Within PBEsol+SOC, HfZr5 (space group P6/mmm) is found to have a (1/ρ)(dρ/dT) at 300 K of 0.35 % per K, a ρ(77 K) of 6.5 μΩ-cm, a 8 nm wire resistivity at 300 K along the best of three axes of 51 μΩ-cm, a current-weighted average electron MFP ⟨ℓ⟩ at 300 K of 4.1 nm, a Drude lifetime τD at T = 300 K of 8.5 fs and an electronic thermal conductivity from the Wiedemann–Franz law at 300 K of 20 W/m-K.
intermetallic SrAg2Al5 (space group Immm, no. 71) was studied in r2SCAN, where its (1/ρ)(dρ/dT) at 300 K equals 0.37 % per K, its ρ(77 K) equals 2.0 μΩ-cm, its 8 nm wire resistivity at 300 K along the best of three axes equals 23 μΩ-cm, its current-weighted average electron MFP ⟨ℓ⟩ at 300 K equals 13 nm, its Drude lifetime τD at T = 300 K equals 13 fs and its electronic thermal conductivity from the Wiedemann–Franz law at 300 K equals 55 W/m-K.
Within r2SCAN, the zirconium nickel phosphide Zr2NiP2 (space group P6_3/mmc, no. 194) is found to have a (1/ρ)(dρ/dT) at 300 K of 0.38 % per K, a ρ(77 K) of 4.0 μΩ-cm, a 8 nm wire resistivity at 300 K along the best of three axes of 77 μΩ-cm, a current-weighted average electron MFP ⟨ℓ⟩ at 300 K of 16 nm, a Drude lifetime τD at T = 300 K of 28 fs and an electronic thermal conductivity from the Wiedemann–Franz law at 300 K of 23 W/m-K.
Within PBEsol+SOC, the tantalum iron phosphide TaFeP (space group Pnma, no. 62) is found to have a (1/ρ)(dρ/dT) at 300 K of 0.40 % per K, a ρ(77 K) of 5.5 μΩ-cm, a 8 nm wire resistivity at 300 K along the best of three axes of 81 μΩ-cm, a current-weighted average electron MFP ⟨ℓ⟩ at 300 K of 7.9 nm, a Drude lifetime τD at T = 300 K of 31 fs and an electronic thermal conductivity from the Wiedemann–Franz law at 300 K of 14 W/m-K.
Within r2SCAN, the holmium nickel silicide HoNiSi2 (space group Cmcm, no. 63) is found to have a (1/ρ)(dρ/dT) at 300 K of 0.38 % per K, a ρ(77 K) of 2.4 μΩ-cm, a 8 nm wire resistivity at 300 K along the best of three axes of 28 μΩ-cm, a current-weighted average electron MFP ⟨ℓ⟩ at 300 K of 8.5 nm, a Drude lifetime τD at T = 300 K of 11 fs and an electronic thermal conductivity from the Wiedemann–Franz law at 300 K of 40 W/m-K.
Y3SiTe2 (space group Immm, no. 71) was studied in PBEsol+SOC, where its (1/ρ)(dρ/dT) at 300 K equals 0.36 % per K, its ρ(77 K) equals 3.9 μΩ-cm, its 8 nm wire resistivity at 300 K along the best of three axes equals 34 μΩ-cm, its current-weighted average electron MFP ⟨ℓ⟩ at 300 K equals 10 nm, its Drude lifetime τD at T = 300 K equals 15 fs and its electronic thermal conductivity from the Wiedemann–Franz law at 300 K equals 31 W/m-K.
intermetallic Y2AgAu3Al4 (space group P-4m2, no. 115) was studied in r2SCAN, where its (1/ρ)(dρ/dT) at 300 K equals 0.36 % per K, its ρ(77 K) equals 3.0 μΩ-cm, its 8 nm wire resistivity at 300 K along the best of three axes equals 26 μΩ-cm, its current-weighted average electron MFP ⟨ℓ⟩ at 300 K equals 7.8 nm, its Drude lifetime τD at T = 300 K equals 9.9 fs and its electronic thermal conductivity from the Wiedemann–Franz law at 300 K equals 44 W/m-K.
Within r2SCAN, intermetallic Sc3Ir2PdSn3 (space group P-62m, no. 189) is found to have a (1/ρ)(dρ/dT) at 300 K of 0.35 % per K, a ρ(77 K) of 8.6 μΩ-cm, a 8 nm wire resistivity at 300 K along the best of three axes of 36 μΩ-cm, a current-weighted average electron MFP ⟨ℓ⟩ at 300 K of 13 nm, a Drude lifetime τD at T = 300 K of 19 fs and an electronic thermal conductivity from the Wiedemann–Franz law at 300 K of 15 W/m-K.
Within PBEsol+SOC, Zr6CuBi2 (space group P-62m) is found to have a (1/ρ)(dρ/dT) at 300 K of 0.36 % per K, a ρ(77 K) of 12 μΩ-cm, a 8 nm wire resistivity at 300 K along the best of three axes of 39 μΩ-cm, a current-weighted average electron MFP ⟨ℓ⟩ at 300 K of 3.1 nm, a Drude lifetime τD at T = 300 K of 9.8 fs and an electronic thermal conductivity from the Wiedemann–Franz law at 300 K of 11 W/m-K.
Within r2SCAN, intermetallic LaCuIn (space group P-62m, no. 189) is found to have a (1/ρ)(dρ/dT) at 300 K of 0.34 % per K, a ρ(77 K) of 16 μΩ-cm, a 8 nm wire resistivity at 300 K along the best of three axes of 64 μΩ-cm, a current-weighted average electron MFP ⟨ℓ⟩ at 300 K of 4.1 nm, a Drude lifetime τD at T = 300 K of 10 fs and an electronic thermal conductivity from the Wiedemann–Franz law at 300 K of 9.8 W/m-K.
Within r2SCAN, intermetallic ScNiZn (space group Cmcm, no. 63) is found to have a (1/ρ)(dρ/dT) at 300 K of 0.37 % per K, a ρ(77 K) of 2.4 μΩ-cm, a 8 nm wire resistivity at 300 K along the best of three axes of 21 μΩ-cm, a current-weighted average electron MFP ⟨ℓ⟩ at 300 K of 7.4 nm, a Drude lifetime τD at T = 300 K of 13 fs and an electronic thermal conductivity from the Wiedemann–Franz law at 300 K of 43 W/m-K.
Sc2AsS (space group R-3m) was studied in r2SCAN, where its (1/ρ)(dρ/dT) at 300 K equals 0.38 % per K, its ρ(77 K) equals 2.0 μΩ-cm, its 8 nm wire resistivity at 300 K along the best of three axes equals 37 μΩ-cm, its current-weighted average electron MFP ⟨ℓ⟩ at 300 K equals 7.9 nm, its Drude lifetime τD at T = 300 K equals 11 fs and its electronic thermal conductivity from the Wiedemann–Franz law at 300 K equals 39 W/m-K.
Within r2SCAN, Hf2ZrN2 (space group R-3m) is found to have a (1/ρ)(dρ/dT) at 300 K of 0.42 % per K, a ρ(77 K) of 3.8 μΩ-cm, a 8 nm wire resistivity at 300 K along the best of three axes of 38 μΩ-cm, a current-weighted average electron MFP ⟨ℓ⟩ at 300 K of 6.5 nm, a Drude lifetime τD at T = 300 K of 12 fs and an electronic thermal conductivity from the Wiedemann–Franz law at 300 K of 22 W/m-K.
the zirconium ruthenium antimonide Zr6RuSb2 (space group P-62m, no. 189) was studied in r2SCAN, where its (1/ρ)(dρ/dT) at 300 K equals 0.35 % per K, its ρ(77 K) equals 24 μΩ-cm, its 8 nm wire resistivity at 300 K along the best of three axes equals 69 μΩ-cm, its current-weighted average electron MFP ⟨ℓ⟩ at 300 K equals 1.6 nm, its Drude lifetime τD at T = 300 K equals 4.4 fs and its electronic thermal conductivity from the Wiedemann–Franz law at 300 K equals 5.8 W/m-K.
Ti3ZrSb2P2 (space group P3m1, no. 156) was studied in PBEsol+SOC, where its (1/ρ)(dρ/dT) at 300 K equals 0.40 % per K, its ρ(77 K) equals 3.7 μΩ-cm, its 8 nm wire resistivity at 300 K along the best of three axes equals 69 μΩ-cm, its current-weighted average electron MFP ⟨ℓ⟩ at 300 K equals 12 nm, its Drude lifetime τD at T = 300 K equals 32 fs and its electronic thermal conductivity from the Wiedemann–Franz law at 300 K equals 20 W/m-K.
SmB2C2 (space group P4/mbm, no. 127) was studied in r2SCAN, where its (1/ρ)(dρ/dT) at 300 K equals 0.48 % per K, its ρ(77 K) equals 1.4 μΩ-cm, its 8 nm wire resistivity at 300 K along the best of three axes equals 35 μΩ-cm, its current-weighted average electron MFP ⟨ℓ⟩ at 300 K equals 10 nm, its Drude lifetime τD at T = 300 K equals 11 fs and its electronic thermal conductivity from the Wiedemann–Franz law at 300 K equals 46 W/m-K.